Calculated properties

compound & space group & functional & remark & NLO coefficient d14 [pm/V] \\
\hline
orthorhombic MgSnAsP & I2$_1$2$_1$2$_1$ & r2SCAN meta-GGA & signs depend on the cell's orientation & 74.7 \\